Simulation summary

r²SCAN gives Y12Co6Al (Im-3) a largest atomic moment of 1.04 μB, a magnetisation of 0.03 T, a size of the spin polarisation at Fermi level of 39 % and a lead of parallel spins over the best other order of 15 meV per magnetic atom.